Simulation summary

We ran r2SCAN+rVV10 on NbWO2Cl4 (space group P-1) and found that its magnetization M is 0.00 μB/atom.